Au2Zn2Sn (space group I4/mmm) / r2SCAN meta-GGA / optical reflectivity R at 450 nm: 73 % / optical reflectivity R at 550 nm: 73 % / optical reflectivity R at 633 nm: 74 % / optical reflectivity R at 650 nm: 75 %
Sc$_{3}$PdAl$_{2}$ (space group P4/mmm, tetragonal) / r2SCAN meta-GGA / optical reflectivity R at 450 nm: 49 % / optical reflectivity R at 550 nm: 57 % / optical reflectivity R at 633 nm: 58 % / optical reflectivity R at 650 nm: 58 %
Sc$_{2}$AgAu (space group P4/mmm, tetragonal) / r2SCAN meta-GGA / optical reflectivity R at 450 nm: 34 % / optical reflectivity R at 550 nm: 29 % / optical reflectivity R at 633 nm: 47 % / optical reflectivity R at 650 nm: 50 %
Zr$_{4}$Pt (space group I4/m, tetragonal) / r2SCAN meta-GGA / optical reflectivity R at 450 nm: 56 % / optical reflectivity R at 550 nm: 58 % / optical reflectivity R at 633 nm: 62 % / optical reflectivity R at 650 nm: 63 %
Y$_{2}$Rh$_{5}$As$_{2}$ (space group P4/mmm, tetragonal) / r2SCAN meta-GGA / optical reflectivity R at 450 nm: 54 % / optical reflectivity R at 550 nm: 53 % / optical reflectivity R at 633 nm: 66 % / optical reflectivity R at 650 nm: 66 %
CaCuSb (space group P$\bar{6}$m2, hexagonal) / r2SCAN meta-GGA / optical reflectivity R at 450 nm: 51 % / optical reflectivity R at 550 nm: 49 % / optical reflectivity R at 633 nm: 49 % / optical reflectivity R at 650 nm: 48 %
In$_{2}$Sn$_{5}$Bi$_{2}$ (space group C2/m, monoclinic) / r2SCAN+rVV10 / optical reflectivity R at 450 nm: 82 % / optical reflectivity R at 550 nm: 80 % / optical reflectivity R at 633 nm: 80 % / optical reflectivity R at 650 nm: 79 %
SrAu$_{6}$Ge$_{2}$ (space group P4/mmm, tetragonal) / r2SCAN meta-GGA / optical reflectivity R at 450 nm: 59 % / optical reflectivity R at 550 nm: 61 % / optical reflectivity R at 633 nm: 61 % / optical reflectivity R at 650 nm: 61 %